First-principles data

[r²SCAN] Cd5ZnS4Te2 (space group P3m1), P substituting for Te (site 2 of 2), 1 in 8 (remark: doubtful: the moment doesn't fit the electron count, so bands are partly filled on this k-mesh): total spin magnetic moment of the cell = 0.556 Bohr magnetons, maximum atom-resolved spin moment = 0.120 Bohr magnetons
[AM05] Al6GaYN8 (space group P-42m, No. 111), neutral interstitial Cu atom, periodic cell with 32 atoms (remark: doubtful): total spin magnetic moment of the cell = 0.007 Bohr magnetons, maximum atom-resolved spin moment = 0.000 Bohr magnetons
[HSE06] In3La4 (space group R-3, No. 148), (11-20) surface, 14.6 Å thick film (remark: doubtful: it includes the strain energy of another functional's geometry): specific surface energy = 0.75 J/m²
[SevenNet-l3i5 (machine-learned potential)] NiCo8B2Si4 (space group I-42m, No. 121), neutral vacant B site, 30-atom host supercell, chemical potentials taken from the elemental phases: defect formation enthalpy ΔH_f = 1.40 eV
[r²SCAN] ZnY6GeN8 (space group P-42m, No. 111), substitutional Si impurity at the Ge site, 1/4 substitution: energy of substitution = -1.96 eV
[r²SCAN] AgLaS2O8 (space group P-3m1, No. 164): strong-absorption onset (α = 10 μm⁻¹) = 5.822 eV, power reflection coefficient at 589 nm = 6.954 %, refractive index at 589 nm = 1.716, k at 589 nm = 0.000, refractive index at 193 nm = 1.866, k at 193 nm = 0.191
[r²SCAN] Mn23C6 (space group Fm-3m, No. 225), substitutional Li impurity at the Mn site (3-fold site), 1/23 substitution (remark: doubtful: the cell isn't fully relaxed): electronic DOS in a window of about ±0.4 eV centered on the Fermi energy = 0.719 states/eV per atom, spin polarisation of the electronic states near the Fermi level = 3.23 %, total spin magnetic moment of the cell = 4.242 Bohr magnetons, maximum atom-resolved spin moment = 3.554 Bohr magnetons
[HSE06+D3(BJ)] 1T-VS2: electronic DOS in a window of about ±0.4 eV centered on the Fermi energy = 0.101 states/eV per atom, spin polarisation of the electronic states near the Fermi level = 65.81 %, maximum atom-resolved spin moment = 1.192 Bohr magnetons
[r²SCAN] Ru4CrTi3 (space group P4/mmm, No. 123), (110) surface, 6.4 Å thick film (remark: doubtful): spin polarisation of the electronic states near the Fermi level = 14.05 %
[GGA-PBEsol] InCd2CuS4 (space group I-42m, No. 121), (100) surface, 14.1 Å thick film: theoretical smallest valence-to-conduction band gap at the same k-point = 0.898 eV
[r2SCAN+rVV10] Sr2Ca2SbBiO (space group I4mm): hole effective mass (harmonic mean over directions) = 0.270 m_0
[rev-vdW-DF2] ordered In0.5Ga0.5Se (space group P3m1, No. 156), neutral vacant Se site (site 4 of 4), 32-atom host supercell, chemical potentials taken from the elemental phases: defect formation enthalpy ΔH_f = 2.74 eV
[r²SCAN] CdHgZn2Te4 (space group R3m), B substituting for Zn (site 2 of 2), 1 in 8: energy of substitution = 3.77 eV
[MACE-MPA-0 (machine-learned potential)] Al5Ga2P4Sb3 (space group R3m, No. 160): Voigt–Reuss–Hill shear modulus = 30.70 GPa, Young's modulus (Voigt–Reuss–Hill average) = 80.37 GPa, C11 = 114.0 GPa, C12 = 47.08 GPa, C13 = 44.57 GPa, C33 = 131.9 GPa
[GGA-PBEsol] AlAuTi (space group P-6m2, No. 187), (11-20) surface, 6.5 Å thick film: electronic DOS in a window of about ±0.2 eV centered on the Fermi energy = 1.120 states/eV per atom
[optB86b-vdW] ZnHfN2 (space group P3m1), Ge substituting for N (6-fold site), 1 in 18: total spin magnetic moment of the cell = 0.998 Bohr magnetons, maximum atom-resolved spin moment = 0.268 Bohr magnetons
[GGA-PBEsol] Co3MnB2 (space group Fmm2, No. 42): atomic volume = 8.6 Å³ per atom
[PET-OMat-S (machine-learned potential)] TlNa2As (space group P2_1/m, No. 11): lowest optical-branch frequency at the BZ center (negative for an imaginary mode) = 30.86 1/cm
[HSE06+D3(BJ)] Bi4Sb2SeTe8 (space group Cm, No. 8), sheet, 2-layer (remark: doubtful): EA = 4.51 eV
[r²SCAN] Ni5Pd2Co (space group Immm, No. 71): a = 2.570 Å, unit-cell parameter b = 4.943 Å, c-axis length = 14.99 Å, volumetric mass density = 9.856 g/cm^3, average nearest-neighbor distance ⟨d_NN⟩ = 2.468 Å, minimum distance between any two atoms = 2.435 Å
[r²SCAN] ordered PbZr0.5Ti0.5O3 (space group R3m, No. 160), substitutional Au impurity at the Pb site (site 2 of 2), 1/8 substitution: energy of substitution = 4.32 eV
[GGA-PBEsol] ordered AcLa2O4I0.5Br0.5 (space group I4/mmm, No. 139): atomic volume = 20.5 Å³ per atom
[r²SCAN] ordered In0.5Ga0.5As0.5Sb0.5 (space group Pmn2_1, No. 31), substitutional Pb impurity at the Ga site, 1/8 substitution: a = 4.387 Å, unit-cell parameter b = 8.750 Å, c-axis length = 6.100 Å, mean dopant-site bond length (CN = 4) = 2.843 Å, lattice volume change on a per-atom basis = 2.649 %
[GGA-PBEsol] Ni5Cr (space group P4/mmm, No. 123), (110) surface, 3.5 Å thick film: WF = 5.01 eV